| compound | symmetry | functional | result |
|---|---|---|---|
| InSbSe | Cm, No. 8 | r2SCAN+rVV10 | CB effective mass m_n* within the layers 0.30 mₑ; electron effective mass for density of states calculations 0.27 mₑ; conduction band effective density of states N_c at 300 K 3.5e+18 cm^-3; E_CB2 − E_CB1 1.13 eV; hole effective mass m_p* 0.64 mₑ; in-plane hole effective mass m*_h,∥ 1.1 mₑ |
| frolovite (Ca[B(OH)4]2) | - | r2SCAN+rVV10 | CB effective mass m_n* within the layers 0.56 mₑ; electron effective mass for density of states calculations 0.54 mₑ; conduction band effective density of states N_c at 300 K 9.8e+18 cm^-3; E_CB2 − E_CB1 1.48 eV; hole effective mass m_p* 4.1 mₑ; in-plane hole effective mass m*_h,∥ 3.4 mₑ |
| PdBrCl3 | P1, No. 1 | r2SCAN+rVV10 | CB effective mass m_n* within the layers 6.1 mₑ; electron effective mass for density of states calculations 8.5 mₑ; conduction band effective density of states N_c at 300 K 6.3e+20 cm^-3; E_CB2 − E_CB1 0.25 eV; hole effective mass m_p* 4.5 mₑ; in-plane hole effective mass m*_h,∥ 4.3 mₑ |
| YAsS4 | P-1 | r2SCAN+rVV10 | CB effective mass m_n* within the layers 0.64 mₑ; electron effective mass for density of states calculations 1.6 mₑ; conduction band effective density of states N_c at 300 K 5.3e+19 cm^-3; E_CB2 − E_CB1 0.61 eV; hole effective mass m_p* 2.0 mₑ; in-plane hole effective mass m*_h,∥ 1.7 mₑ |
| Cs2LiAlP2 | Ibam | r2SCAN+rVV10 | CB effective mass m_n* within the layers 0.52 mₑ; electron effective mass for density of states calculations 0.88 mₑ; conduction band effective density of states N_c at 300 K 2.1e+19 cm^-3; E_CB2 − E_CB1 0.34 eV; hole effective mass m_p* 2.5 mₑ; in-plane hole effective mass m*_h,∥ 1.7 mₑ |
| HgTcF6 | C2/m, No. 12 | r2SCAN+rVV10 | CB effective mass m_n* within the layers 0.68 mₑ; electron effective mass for density of states calculations 0.83 mₑ; conduction band effective density of states N_c at 300 K 1.9e+19 cm^-3; energy separation to the next conduction band of the same spin 0.79 eV; hole effective mass m_p* 25 mₑ; in-plane hole effective mass m*_h,∥ 18 mₑ |
| LiTlSnS2 | C2/m, No. 12 | r2SCAN+rVV10 | CB effective mass m_n* within the layers 0.48 mₑ; electron effective mass for density of states calculations 1.7 mₑ; conduction band effective density of states N_c at 300 K 5.5e+19 cm^-3; E_CB2 − E_CB1 0.06 eV; hole effective mass m_p* 0.34 mₑ; in-plane hole effective mass m*_h,∥ 0.32 mₑ |
| Sr2Sn(Se4)(OH)6·6H2O | P-1, No. 2 | r2SCAN+rVV10 | CB effective mass m_n* within the layers 0.34 mₑ; electron effective mass for density of states calculations 1.5 mₑ; conduction band effective density of states N_c at 300 K 4.8e+19 cm^-3; E_CB2 − E_CB1 1.06 eV; hole effective mass m_p* 2.6 mₑ; in-plane hole effective mass m*_h,∥ 1.7 mₑ |
| RbHg3Cl7 | C2/m, No. 12 | r2SCAN+rVV10 | CB effective mass m_n* within the layers 0.45 mₑ; electron effective mass for density of states calculations 0.55 mₑ; conduction band effective density of states N_c at 300 K 1e+19 cm^-3; E_CB2 − E_CB1 1.20 eV; hole effective mass m_p* 1.8 mₑ; in-plane hole effective mass m*_h,∥ 3.0 mₑ |
| CaGe2Br6 | C2/m, No. 12 | r2SCAN+rVV10 | CB effective mass m_n* within the layers 0.41 mₑ; electron effective mass for density of states calculations 0.73 mₑ; conduction band effective density of states N_c at 300 K 1.6e+19 cm^-3; E_CB2 − E_CB1 0.26 eV; hole effective mass m_p* 1.5 mₑ; in-plane hole effective mass m*_h,∥ 1.6 mₑ |
| HgB12H12 | C2/c | r2SCAN meta-GGA | CB effective mass m_n* within the layers 1.3 mₑ; electron effective mass for density of states calculations 2.0 mₑ; conduction band effective density of states N_c at 300 K 7.3e+19 cm^-3; E_CB2 − E_CB1 0.00 eV; hole effective mass m_p* 1.7 mₑ; in-plane hole effective mass m*_h,∥ 1.1 mₑ |
| InSCl | P21/c, No. 14 | r2SCAN+rVV10 | CB effective mass m_n* within the layers 0.35 mₑ; electron effective mass for density of states calculations 0.36 mₑ; conduction band effective density of states N_c at 300 K 5.5e+18 cm^-3; E_CB2 − E_CB1 0.00 eV; hole effective mass m_p* 2.7 mₑ; in-plane hole effective mass m*_h,∥ 6.6 mₑ |
| MgV2O2F8 | C2/m, No. 12 | r2SCAN+rVV10 | CB effective mass m_n* within the layers 12 mₑ; electron effective mass for density of states calculations 26 mₑ; conduction band effective density of states N_c at 300 K 3.3e+21 cm^-3; E_CB2 − E_CB1 0.00 eV; hole effective mass m_p* 14 mₑ; in-plane hole effective mass m*_h,∥ 19 mₑ |
| Bi2AlS4I | C2/m, No. 12 | r2SCAN+rVV10 | CB effective mass m_n* within the layers 0.39 mₑ; electron effective mass for density of states calculations 1.4 mₑ; conduction band effective density of states N_c at 300 K 4.2e+19 cm^-3; E_CB2 − E_CB1 0.26 eV; hole effective mass m_p* 1.2 mₑ; in-plane hole effective mass m*_h,∥ 0.80 mₑ |
| InSbS | C2/m | r2SCAN+rVV10 | CB effective mass m_n* within the layers 0.19 mₑ; electron effective mass for density of states calculations 0.33 mₑ; conduction band effective density of states N_c at 300 K 4.7e+18 cm^-3; E_CB2 − E_CB1 0.56 eV; hole effective mass m_p* 0.65 mₑ; in-plane hole effective mass m*_h,∥ 2.2 mₑ |
| C12H8AgN2O4 | P21/c, No. 14 | r2SCAN+rVV10 | CB effective mass m_n* within the layers 22 mₑ; electron effective mass for density of states calculations 17 mₑ; conduction band effective density of states N_c at 300 K 1.7e+21 cm^-3; energy separation to the next conduction band of the same spin 1.39 eV; hole effective mass m_p* 19 mₑ; in-plane hole effective mass m*_h,∥ 13 mₑ |
| CuTc2O8 | P-1, No. 2 | r2SCAN+rVV10 | CB effective mass m_n* within the layers 8.3 mₑ; electron effective mass for density of states calculations 19 mₑ; conduction band effective density of states N_c at 300 K 2.1e+21 cm^-3; energy separation to the next conduction band of the same spin 1.20 eV; hole effective mass m_p* 14 mₑ; in-plane hole effective mass m*_h,∥ 14 mₑ |
| Ti2N2BrCl | Pmm2, No. 25 | r2SCAN+rVV10 | CB effective mass m_n* within the layers 0.30 mₑ; electron effective mass for density of states calculations 1.3 mₑ; conduction band effective density of states N_c at 300 K 3.9e+19 cm^-3; E_CB2 − E_CB1 1.15 eV; hole effective mass m_p* 0.38 mₑ; in-plane hole effective mass m*_h,∥ 0.26 mₑ |
| PtSnSe4 | P2/m, No. 10 | r2SCAN+rVV10 | CB effective mass m_n* within the layers 0.77 mₑ; electron effective mass for density of states calculations 2.0 mₑ; conduction band effective density of states N_c at 300 K 7.3e+19 cm^-3; E_CB2 − E_CB1 0.37 eV; hole effective mass m_p* 0.46 mₑ; in-plane hole effective mass m*_h,∥ 1.3 mₑ |
| NaSnICl2 | P21/m, No. 11 | r2SCAN+rVV10 | CB effective mass m_n* within the layers 0.80 mₑ; electron effective mass for density of states calculations 2.6 mₑ; conduction band effective density of states N_c at 300 K 1.1e+20 cm^-3; E_CB2 − E_CB1 0.45 eV; hole effective mass m_p* 3.8 mₑ; in-plane hole effective mass m*_h,∥ 3.3 mₑ |
| GeIr2Se5 | P2/m, No. 10 | r2SCAN+rVV10 | CB effective mass m_n* within the layers 0.70 mₑ; electron effective mass for density of states calculations 1.3 mₑ; conduction band effective density of states N_c at 300 K 3.9e+19 cm^-3; E_CB2 − E_CB1 0.37 eV; hole effective mass m_p* 1.6 mₑ; in-plane hole effective mass m*_h,∥ 1.3 mₑ |
| LiTiBr4 | P2/m, No. 10 | r2SCAN+U+rVV10 | CB effective mass m_n* within the layers 9.1 mₑ; electron effective mass for density of states calculations 11 mₑ; conduction band effective density of states N_c at 300 K 9.2e+20 cm^-3; energy separation to the next conduction band of the same spin 0.02 eV; hole effective mass m_p* 4.2 mₑ; in-plane hole effective mass m*_h,∥ 2.9 mₑ |
| NH4Gd(C2O4)2·H2O | P2/c | r2SCAN+rVV10 | CB effective mass m_n* within the layers 2.2 mₑ; electron effective mass for density of states calculations 2.4 mₑ; conduction band effective density of states N_c at 300 K 9.1e+19 cm^-3; energy separation to the next conduction band of the same spin 0.18 eV; energy separation to the opposite-spin conduction band minimum 0.02 eV; hole effective mass m_p* 4.9 mₑ |
| RuOBrCl | Imm2, No. 44 | r2SCAN+rVV10 | CB effective mass m_n* within the layers 0.33 mₑ; electron effective mass for density of states calculations 6.2 mₑ; conduction band effective density of states N_c at 300 K 3.9e+20 cm^-3; energy separation to the next conduction band of the same spin 0.01 eV; hole effective mass m_p* 0.59 mₑ; in-plane hole effective mass m*_h,∥ 0.40 mₑ |